Calculated properties

PET-OMAD-S (machine-learned potential) gives Mg3Cd3Se5Te (space group P3m1) a formation energy of -0.8 eV/atom.

DFT (PBEsol) predicts that AcLu3O4Se2 (space group Cm) has a mean electronic relative permittivity of 5.807 and a long-wavelength refractive index (mean over directions) of 2.410.